Calculated properties

* Sb3AsS6 [Cmc21]: HSE06 electronic permittivity 7.68, refractive index 2.77, birefringence 0.069, reflectance below the gap 0.221, electronic polarisability 44.5 Å³ per formula unit
* TaAg₃Ca₂O₆ [No. 12]: HSE06 electronic permittivity 4.37, refractive index 2.09, birefringence 0.035, reflectance below the gap 0.125, electronic polarisability 23.2 Å³ per formula unit
* Zn₃MgS₄ [No. 121]: r²SCAN electronic permittivity 4.95, ionic permittivity 2.99, refractive index 2.23, birefringence 0.001, reflectance below the gap 0.144, electronic polarisability 22.1 Å³ per formula unit
* NaAgC₂N₂ [No. 15]: HSE06 electronic permittivity 2.79, refractive index 1.67, birefringence 0.118, reflectance below the gap 0.063, electronic polarisability 9.18 Å³ per formula unit